α-quartz SiO2 (space group P3221), Ga on Si's site
functional: HSE06
remark: further charges may be stable
acceptor level (1-/0) above Ev: 1.43 eV
acceptor level (1-/0) below Ec: 6.38 eV

Sr2YRuO6 (space group P21/c), (010) surface, ending in O over O and Sr, from the bulk band edges
functional: r²SCAN
E_vac − E_CBM: 4.45 eV

cubic Ca2NF (space group Fd-3m), (100) surface, Ca-terminated, with NF beneath
functional: r²SCAN
Δz of surface Ca (positive away from the slab center): -0.07 angstrom

trigonal BiGeTe3 (space group P-31m), I_Te
functional: r²SCAN+rVV10 with HSE06 band edges
zero-phonon line for electron capture in charge state 0: 0.39 eV
E_rel (e⁻ capture at q = 0): 0.52 eV
average phonon energy for electron capture in charge state 0: 9 meV
lower limit on the Huang–Rhys factor for electron capture by a center of charge 0: 56.4
classical activation energy for non-radiative electron capture by a centre of charge 0: 0.01 eV